First-principles data

At the r²SCAN+rVV10 level, TiRh₃H in Pm-3m shows a mean atomic volume of 11.5 Å³/atom.